| crystal | symmetry | method | remark | result |
|---|---|---|---|---|
| cubic AlF3 | Pm-3m | r²SCAN | has imaginary modes | wavenumber of the most imaginary phonon mode -63 cm^-1; maximum phonon frequency 814 cm^-1; frequency of the highest longitudinal optical (LO) mode at the Γ point 814 cm^-1 |
| tetragonal AlCuOTe | P4/nmm | r²SCAN | has imaginary modes | wavenumber of the most imaginary phonon mode -51 cm^-1; maximum phonon frequency 649 cm^-1 |
| monoclinic V2HfSrO8 | C2/m | r²SCAN | has imaginary modes | wavenumber of the most imaginary phonon mode -34 cm^-1; maximum phonon frequency 1003 cm^-1; frequency of the highest longitudinal optical (LO) mode at the Γ point 995 cm^-1 |
| W3Se2S4 | P-6m2 | r2SCAN+rVV10 | has imaginary modes | wavenumber of the most imaginary phonon mode -9 cm^-1; maximum phonon frequency 434 cm^-1 |
| SrLa2F8 | Cm | r²SCAN | has imaginary modes | wavenumber of the most imaginary phonon mode -26 cm^-1; maximum phonon frequency 456 cm^-1; frequency of the highest longitudinal optical (LO) mode at the Γ point 456 cm^-1 |
| monoclinic TiIn2F6 | C2/m | r2SCAN+U+rVV10 | has imaginary modes | wavenumber of the most imaginary phonon mode -16 cm^-1; maximum phonon frequency 665 cm^-1; frequency of the highest longitudinal optical (LO) mode at the Γ point 665 cm^-1 |
| Sb(TeO3)Cl | Pnma | r2SCAN+rVV10 | has imaginary modes | wavenumber of the most imaginary phonon mode -50 cm^-1; maximum phonon frequency 809 cm^-1; frequency of the highest longitudinal optical (LO) mode at the Γ point 809 cm^-1 |
| Ca6VO8 | I4/mmm | r2SCAN+U | has imaginary modes | wavenumber of the most imaginary phonon mode -414 cm^-1; maximum phonon frequency 602 cm^-1; frequency of the highest longitudinal optical (LO) mode at the Γ point 602 cm^-1 |
| Bi2NiF8 | C2/m | r2SCAN+U+rVV10 | has imaginary modes | wavenumber of the most imaginary phonon mode -14 cm^-1; maximum phonon frequency 481 cm^-1; frequency of the highest longitudinal optical (LO) mode at the Γ point 481 cm^-1 |
| Ba3SnO5 | I4/mcm | r²SCAN | has imaginary modes | wavenumber of the most imaginary phonon mode -124 cm^-1; maximum phonon frequency 714 cm^-1; frequency of the highest longitudinal optical (LO) mode at the Γ point 714 cm^-1 |
| rhombohedral NbS2 | R-3m | r2SCAN+rVV10 | has imaginary modes | wavenumber of the most imaginary phonon mode -92 cm^-1; maximum phonon frequency 410 cm^-1 |
| orthorhombic NbSrO2N | Ima2 | r²SCAN | has imaginary modes | wavenumber of the most imaginary phonon mode -243 cm^-1; maximum phonon frequency 976 cm^-1; frequency of the highest longitudinal optical (LO) mode at the Γ point 976 cm^-1 |
| orthorhombic ordered Cd0.75Zn0.25O | Cmmm | r²SCAN | has imaginary modes | wavenumber of the most imaginary phonon mode -26 cm^-1 |
| 21R hexagonal perovskite Mn5Ca2Ba7O20 | - | r2SCAN+U | has imaginary modes | wavenumber of the most imaginary phonon mode -29 cm^-1; maximum phonon frequency 901 cm^-1; frequency of the highest longitudinal optical (LO) mode at the Γ point 897 cm^-1 |
| hexagonal AuCaSb | P6_3/mmc | r²SCAN | has imaginary modes | wavenumber of the most imaginary phonon mode -39 cm^-1 |
| monoclinic PdBaF5 | C2/c | r²SCAN | has imaginary modes | wavenumber of the most imaginary phonon mode -14 cm^-1; maximum phonon frequency 604 cm^-1; frequency of the highest longitudinal optical (LO) mode at the Γ point 604 cm^-1 |
| cubic TmNaRb2Cl6 | Fm-3m | r2SCAN+rVV10 | has imaginary modes | wavenumber of the most imaginary phonon mode -47 cm^-1; maximum phonon frequency 322 cm^-1; frequency of the highest longitudinal optical (LO) mode at the Γ point 313 cm^-1 |
| orthorhombic IrSc3C4 | Immm | r²SCAN | has imaginary modes | wavenumber of the most imaginary phonon mode -73 cm^-1; maximum phonon frequency 1088 cm^-1 |
| AgInSbS4 | Imma | r²SCAN | has imaginary modes | wavenumber of the most imaginary phonon mode -155 cm^-1; maximum phonon frequency 332 cm^-1 |
| orthorhombic Sr2BaF8 | Immm | r²SCAN | has imaginary modes | wavenumber of the most imaginary phonon mode -63 cm^-1 |
| tetragonal Sn2Au2Sr | P4/nmm | r²SCAN | has imaginary modes | wavenumber of the most imaginary phonon mode -23 cm^-1; maximum phonon frequency 171 cm^-1 |
| triclinic Bi2O5S | P1 | r²SCAN | has imaginary modes | wavenumber of the most imaginary phonon mode -52 cm^-1; maximum phonon frequency 1062 cm^-1; frequency of the highest longitudinal optical (LO) mode at the Γ point 1062 cm^-1 |
| hardystonite (ZnCa2Si2O7) | - | r²SCAN | has imaginary modes | wavenumber of the most imaginary phonon mode -24 cm^-1; maximum phonon frequency 1091 cm^-1; frequency of the highest longitudinal optical (LO) mode at the Γ point 1091 cm^-1 |
| trigonal Ti2HfSr3O9 | P-3m1 | r²SCAN | has imaginary modes | wavenumber of the most imaginary phonon mode -115 cm^-1; maximum phonon frequency 864 cm^-1 |
| cubic TaScPb2O6 | Fm-3m | r²SCAN | has imaginary modes | wavenumber of the most imaginary phonon mode -151 cm^-1; maximum phonon frequency 855 cm^-1 |
| hexagonal Cr2In3Cl9 | P6_3/mmc | r2SCAN+U+rVV10 | has imaginary modes | wavenumber of the most imaginary phonon mode -22 cm^-1; maximum phonon frequency 377 cm^-1 |
| trigonal FeAcSbO6 | P-31c | r2SCAN+U | has imaginary modes | wavenumber of the most imaginary phonon mode -34 cm^-1; maximum phonon frequency 700 cm^-1; frequency of the highest longitudinal optical (LO) mode at the Γ point 693 cm^-1 |
| orthorhombic TaTlCs2O4 | Imm2 | r²SCAN | has imaginary modes | wavenumber of the most imaginary phonon mode -41 cm^-1; maximum phonon frequency 856 cm^-1 |
| monoclinic AgLaCa2Te4 | P2/m | r2SCAN+rVV10 | has imaginary modes | wavenumber of the most imaginary phonon mode -24 cm^-1; maximum phonon frequency 226 cm^-1; frequency of the highest longitudinal optical (LO) mode at the Γ point 226 cm^-1 |
| dhcp La | P6_3/mmc | r²SCAN | has imaginary modes | wavenumber of the most imaginary phonon mode -13 cm^-1; maximum phonon frequency 99 cm^-1 |
| orthorhombic Fe2Ca2O5 | Pbam | r2SCAN+U | has imaginary modes | wavenumber of the most imaginary phonon mode -82 cm^-1; maximum phonon frequency 718 cm^-1 |
| monoclinic Fe2RaSe3 | Pm | r2SCAN+rVV10 | has imaginary modes | wavenumber of the most imaginary phonon mode -9 cm^-1; maximum phonon frequency 301 cm^-1; frequency of the highest longitudinal optical (LO) mode at the Γ point 298 cm^-1 |